(101) surface of α-cristobalite SiO2 with 4.9 Q³ silanols/nm², band of the O-H stretch of hydrogen-bonded OH bonded to Si (one mode per cell) at the reacting site before the step O-HfCl3* + iPrOH → O-HfCl2(OiPr)* + HCl (earlier: HfCl4 binds at O-H and loses Cl as HCl), 1.6 nm² cell
functional: rev-vdW-DF2
remark: not checked against measurements
surface-normal component of the infrared intensity per cell: 120 km/mol

hydroxylated α-Al2O3(0001), with 15.3 bridging OH per nm², Nb atom (bonded to 5 Cl, and to O of the surface) of intact adsorbed NbCl5, coverage 0.73 per nm²
functional: r2SCAN ΔSCF on r2SCAN+rVV10 geometries
remark: its lab check passed, but had no case like this; its calibration, in a metal, may not carry over; a bond of the surface opens; less sure, as electrons probably drifted into a level that the hole pulls down; less sure for a transition metal in a compound
EB(Nb 3d5/2) (adsorbate-free surface E_vac = 0, calibrated to one experimental line): 212.12 eV

adsorbed CH3CH2I on chd-precovered (1.9 nm⁻²) Ru(0001), 1.59 nm² cell, chd: 1,3-cyclohexadiene
functional: rev-vdW-DF2
d(I_ads–Ru_surf), shortest: 2.70 Å
longest C-H bond length in the adsorbate: 1.11 Å
internal C-C bond length of the adsorbate: 1.50 Å
intramolecular C–I bond length of the adsorbed species: 2.31 Å

clean (-111)-oriented slab of monoclinic HfO2, ligand transfer O* + BBr3 → O-BBr2* + Br*, which hands Br to a top Hf atom (originally bonded to 6 O), 1.31 nm² cell
functional: transition-state theory on rev-vdW-DF2//r2SCAN+rVV10
remark: not checked against measurements; a higher saddle may lie on the way; the saddle covers only a later part of the step
log10 of the rate coefficient in s⁻¹ for crossing the activation barrier from the adsorbed state, 150 °C: 9.2
log10 of the rate coefficient in s⁻¹ for crossing the activation barrier from the adsorbed state, 250 °C: 9.9
log10 of the rate coefficient in s⁻¹ for crossing the activation barrier from the adsorbed state, 350 °C: 10.3

amorphous In-Ga oxide (In:Ga = 3:1), O atom (of those within 4 Å) whose 1s level changes most at interstitial H (charge -1)
functional: r2SCAN ΔSCF
remark: not checked against measurements; a learned potential made the glass; without the cell's charged background, about 0.2 eV higher per unit of positive charge; some sites may ionize in a larger cell; some sites aren't minima in HSE06; some sites include a lasting rearrangement of the glass; most sites probably have a lower form
ΔEB(O 1s) relative to the O average in the defect-free film (mean of the 8 sites coordinated to 4 In): -0.60 eV
O 1s XPS binding energy shift from the oxygen average of the defect-free film, mean of the 3 sites coordinated to 1 In and 2 Ga: 0.21 eV

clean (10-10)-oriented AlN surface, C atom (bonded to O and Mo, and to N of the surface; C-O 1.29 Å, C-Mo 2.20 Å, C-surface N 1.44 Å) of intact adsorbed Mo(CO)6, coverage 1.08 per nm²
functional: r2SCAN+rVV10
remark: a bond of the surface opens
height above the topmost non-hydrogen atom of the adsorbate-free surface: 1.4 Å

zinc monoxide, Au substitutional on Zn, net spin 1 μB at charge +2 and 0 μB at charge +1
functional: HISS + one-dimensional multiphonon theory with HSE06 coupling
remark: such values missed their lab check badly, and real capture can be far faster
hole capture cross-section σp at 300 K via direct multiphonon emission, defect charge q = +1 before capture: 5.6e-18 cm²

the reaction CHC* → C2* + H* on Al/Cu-terminated θ-CuAl2(101)
functional: rev-vdW-DF2
remark: the surface itself rearranges
C–H distance in the transition state, breaking bond: 1.72 Å
rigid-slab imaginary frequency at the first-order saddle point, given as a positive number: 989 cm^-1
total net Bader charge of the adsorbed species in the TS geometry: -2.68 e
E_ZPE(TS) − E_ZPE(IS): -0.14 eV

gallium mononitride, Mn–B complex (Mn_Ga–B_Ga), in its lowest form at each charge
functional: r2SCAN
remark: not checked against measurements
ΔV_rel (q = +1, EF = EV): -13.4 Å³
relaxation volume for q = +1, EF at the CBM: -7.7 Å³
slope of defect formation energy vs. (001) biaxial tensile strain, charge state +1, Fermi level at VBM: 184 meV/%
dE_f/dε for uniaxial stress ∥ [100] (ε > 0 in tension, q = +1, EF = E_VBM, min. over orientations): 17 meV/%
formation energy change per unit tensile strain under [100] uniaxial stress, highest value over orientations, q = +1, EF at the valence band maximum: 94 meV/%

gaseous AlCl(NHMe), name: chloro(methylamido)aluminium
functional: binary-encounter-Bethe (BEB) theory on Hartree-Fock orbitals with an ωB97M-V threshold
remark: this method missed its lab check
maximum total electron-impact ionization cross section: 11.3 Å²

Ir_Rh in Rh(100) (site depth 1.8 Å)
functional: BEEF-vdW on rescaled rev-vdW-DF2 geometries
remark: the same calculation in rev-vdW-DF2 missed its lab check on pure metals
E_f(Ir_Rh) with respect to solid Ir and Rh: -0.08 eV
energy of the impurity at this site relative to the same kind of site 3.7 Å deep (negative means more stable here): -0.03 eV

decomposition step of surface-bound cyclic CH(SiCl2)CHCHCHCH to cyclic CH(SiCl)CHCHCHCH plus adsorbed Cl on Si/Ti-terminated Ti5Si3(0001)
functional: harmonic transition-state theory on RPBE//rev-vdW-DF2
remark: the program warned about an electronic state; the path may rise further; only an estimate, as no saddle converged
log10 of the site-normalized backward rate constant in s⁻¹ at unit coverages, 300 °C: 5.2

amorphous oxide with a metal composition of In:Ga:Zn = 3:2:1, O atom (bonded to 2 In, 1 Ga and 1 Zn; 3.36 Å from the defect) at an O vacancy (charge 0; the missing O was bonded to 2 In and 1 Ga; nearest metals In at 1.5 Å, In at 1.8 Å, Ga at 2.2 Å, In at 3.6 Å and Ga at 3.7 Å)
functional: r2SCAN
remark: not checked against measurements; a learned potential made the glass; the structure isn't a minimum in HSE06; with the core hole its sign may differ
initial-state chemical shift of the O 1s binding energy from its mean in the defect-free film: 0.35 eV
ΔEB(O 1s, initial state) with respect to the same site in the defect-free cell: 0.23 eV

gaseous Si(nPr)Cl, name: chloro(propyl)silicon
functional: binary-encounter-Bethe (BEB) theory on G0W0 levels//ωB97X-D3(BJ)
remark: not checked against measurements
70 eV total electron ionisation (EI) cross-section: 16.0 Å²
100 eV total electron ionisation (EI) cross-section: 15.2 Å²
200 eV total electron ionisation (EI) cross-section: 11.6 Å²
500 eV total electron ionisation (EI) cross-section: 6.62 Å²
1000 eV total electron ionisation (EI) cross-section: 3.96 Å²

an Al vacancy near the interface of pseudomorphic Al0.5Ga0.5N on GaN(0001), 3.5 Å into the Al0.5Ga0.5N from interface 2, the N face, (000-1), of GaN against Al0.5Ga0.5N, at a site bonded to 4 N, Fermi level at the VBM of GaN, against fcc Al
functional: r2SCAN
remark: one site in one model; the defect moves or rebonds away from this site; not converged with the cell's size; not checked against measurements
formation energy of the +4 charge state: 10.12 eV
formation energy of the +3 charge state: 9.51 eV

the reaction MoCp(CO)2(NO)* → MoCp(CO)2* + NO* on Mo(111)
functional: RPBE//rev-vdW-DF2
remark: an adsorbate's ring lies on the surface, and has nearly left its metal; it probably has a faster way to split; the top lies below the separated reactants or products
activation barrier relative to the adsorbed reactant: -0.05 eV